First-principles data

Calculations on a (101̄1)-oriented SrAl₂Ge₂ surface (P3̄m1) with r2SCAN yield a F adsorption energy (r2SCAN) of -1.703 eV.
Calculations on olivine LiScGeO₄ with r2SCAN+rVV10 yield a magnetic moment of 0.00 μB/atom.
Calculations on a (311̄)-oriented Sc₂Zr₂N₃ surface (C2/m) with r2SCAN yield a r2SCAN E_ads(H₂O, molecular) of -0.75 eV.
Calculations on ErNiSb (P6₃/mmc) with r2SCAN (remark: 4f moments left out) yield a magnetic moment of 0.00 μB/atom.